[transition-state theory on ωB97M-V//r2SCAN+rVV10 (no better than guessing on published processes)] Si₀.₅Ge₀.₅(100) (2×1) with a single Cl on each atom of every dimer versus amorphous SiO₂, 4.1 OH/nm², initial uptake of Si3H8 with no inhibitor, precursor pressure at the surface 10 Pa (remark: r2SCAN+rVV10 missed its lab check on sticking probabilities; first steps on ideal surfaces, not a film's selectivity; one patch of a glass that a learned potential made; the limits are for a further step that takes 1 s or no time; the slab has a lower form; this approach missed its lab check on selectivity; uptake on Cl-terminated SiGe may be too low): common logarithm of the uptake rate on Cl-terminated SiGe normalized to that on SiO₂ (lower limit, 400 °C) = -4.3, common logarithm of the uptake rate on Cl-terminated SiGe normalized to that on SiO₂ (lower limit, 500 °C) = -3.7, common logarithm of the uptake rate on Cl-terminated SiGe normalized to that on SiO₂ (lower limit, 600 °C) = -3.3, log10 uptake rate ratio (Cl-terminated SiGe over SiO₂, 400 °C, upper bound) = 0.5, log10 uptake rate ratio (Cl-terminated SiGe over SiO₂, 500 °C, upper bound) = 0.5, log10 uptake rate ratio (Cl-terminated SiGe over SiO₂, 600 °C, upper bound) = 0.4